First-principles data

With HSE06, we obtain for Li2PbThS4 (space group P2/m, No. 10) a theoretical direct gap E_g^dir of 2.45 eV, a theoretical electronic band gap E_g with SOC included of 2.14 eV and a theoretical E_g^dir (with SOC) of 2.43 eV.
With r²SCAN, we obtain for LaRhPdSb2 (space group P4/nmm, No. 129) a V/N of 22.3 Å³/atom.